DFT results

At the r²SCAN level, β-LaNi5H7 shows a ρλ along the worst axis of 34.9 ×10⁻¹⁶ Ω m².
At the r²SCAN level, SrAu3Al3 [P2_1/m, monoclinic] shows a ρλ along the worst axis of 34.0 ×10⁻¹⁶ Ω m².
According to r²SCAN, TiTaAlC [P-6m2, hexagonal] has a ρλ along the worst axis of 23.9 ×10⁻¹⁶ Ω m².
At the r²SCAN level, ZrRhCu2 [I4/mmm, tetragonal] shows a ρλ along the worst axis of 22.2 ×10⁻¹⁶ Ω m².
At the r²SCAN level, Pd6AgZn2 [Fmmm] shows a ρλ along the worst axis of 11.2 ×10⁻¹⁶ Ω m².
At the r²SCAN level, Mg2CrTi3S8 [R-3m, rhombohedral] shows a ρλ along the worst axis of 57.8 ×10⁻¹⁶ Ω m² and a transport spin polarisation of 100 %.
According to r²SCAN, Ba5Ga5Sn [P-6m2, hexagonal] has a ρλ along the worst axis of 40.8 ×10⁻¹⁶ Ω m².
According to r²SCAN, MnFe2AuN [P4/mmm, tetragonal] has a ρλ along the worst axis of 24.6 ×10⁻¹⁶ Ω m² and a transport spin polarisation of 50 %.